First-principles data

- gas-phase dissociative ionization e⁻ + MgEt(OH) → Mg(OH) + C2H5⁺ + 2 e⁻: PBE0-D3(BJ)//ωB97X-D3(BJ) (remark: not checked against measurements) thermodynamic threshold (T = 0 K) 10.41 eV
- the gas-phase dissociative ionization e⁻ + (CF3)2CHOH → (CF3)2COH⁺ + H + 2 e⁻, parent molecule: hexafluoroisopropanol: r2SCAN-D4//ωB97X-D3(BJ) thermodynamic threshold (T = 0 K) 12.62 eV